Computed values

GGA-PBE predicts that Na2(OH)I (C2/c) has a V/N of 25.3 A^3/atom.

r²SCAN gives V2NiSb6 (I4/m) a V/N of 20.5 A^3/atom.